Simulation summary

Compound; System; Method; Result
F-terminated α-cristobalite SiO2(101) (4.9 F nm⁻²); etch step (*O)3SiF + CF2(g) → (*O)2SiF-CF2-*O (CF2 inserting into the Si-O back bond), simulation box with 1.63 nm² in-plane area; r2SCAN+rVV10; change in the slab's outward dipole per simulation cell from the unreacted surface to the products before desorption -0.07 e Å
F-Si(111) surface with each top Si atom singly terminated; etch step (*Si)3SiF + H2O(g) → (*Si)3Si(OH) + HF(g) (H2O replacing F), simulation box with 1.15 nm² in-plane area; r2SCAN+rVV10; "difference in outward supercell dipole between the transition state and the starting surface (TS minus surface) 0.36 e Å; Hirshfeld partial charge on the reacting silicon in the transition state 0.18 e; Hirshfeld partial charge on the reacting fluorine in the transition state -0.20 e; Hirshfeld partial charge on the reacting oxygen in the transition state -0.16 e; Hirshfeld partial charge on the reacting hydrogen in the transition state 0.14 e; change in supercell dipole along the outward surface normal, from the pre-reaction surface to the post-reaction surface free of gaseous products 0.21 e Å"